Bi1 I6 Y1 (P3̄1m) by r2SCAN -> theoretical Eg 2.74 eV
Cl4 O2 Rb1 Re1 (P1), spin-unpolarized by r2SCAN+rVV10 -> V/N 23.9 Å³/atom
ordered Ba₀.₁₂₅Ca₀.₈₇₅BrF (Cmm2) by vdW-DF3-opt2 -> ΔEf -3.14 eV per atom
In1 Se1 (Pnnm) by r2SCAN+rVV10 -> V/N 26.3 Å³/atom
ordered CsSnBr₀.₅Cl₂.₅ (P2₁/c) by r2SCAN+rVV10 -> ΔEf -1.66 eV per atom
LiNi2Al3 (P-3m1) by r2SCAN -> ΔEf -0.54 eV per atom
Cs2In2Sb2O7 (P-3m1) by r2SCAN+rVV10 -> magnetic moment per atom 0.00 Bohr magnetons per atom
Cd1 Li4 P2 (R3̄m) by HSE06 -> theoretical Eg 1.22 eV